Calculated properties

MgZn3Po4 [P-43m, No. 215] was studied in PET-MAD-S 1.6+D3(BJ) (machine-learned potential) (remark: without LO-TO splitting), where its maximum zone-center phonon frequency (no LO-TO splitting) equals 250 cm⁻¹.